Simulation summary

[vdW-DF2] V-Pd compound VPd2, (100) film, around 12 Å in thickness: density of states within about 0.2 eV of the Fermi energy = 0.979 states/eV per atom
[DFT-HSE06] scandium tin oxide (Sc6Sn2O) [P-3m1]: calculated band-gap energy = 0.00 eV